With DFT-PBEsol, we obtain for a (100) slab of alpha-MoSi₂ (I4/mmm) (4.8 Å film) a density of states within about 0.2 eV of the Fermi level of 0.846 states/eV per atom.

Calculations on a (001) slab of orthorhombic Ti₃CN₂ (Immm) (9.1 Å film) with DFT-PBE yield a density of states within about 0.2 eV of the Fermi level of 0.502 states/eV per atom.

With optB88-vdW, we obtain for monoclinic PtSnSe₄ (C2/m) a density of states within about 0.2 eV of the Fermi level of 0.134 states/eV per atom.

With DFT (LDA), we obtain for a (010) slab of orthorhombic InSb (Pmmn) (6.1 Å film) a density of states within about 0.2 eV of the Fermi level of 0.625 states/eV per atom.